Within r²SCAN shifted to the HSE06 gap, the lithium copper titanium selenide LiCu3TiSe4 [P-43m] is found to have a direct absorption coefficient at 589 nm of 0.00 per μm and an ideal solar cell efficiency η (thickness L = 0.5 μm, direct absorption) of 7.2 %.

the cesium gallium vanadium chloride Cs2GaVCl6 [Fm-3m] was studied in r²SCAN+U+rVV10 shifted to the HSE06 gap, where its direct absorption coefficient at 589 nm equals 0.031 per μm and its ideal solar cell efficiency η (thickness L = 0.5 μm, direct absorption) equals 4.7 %.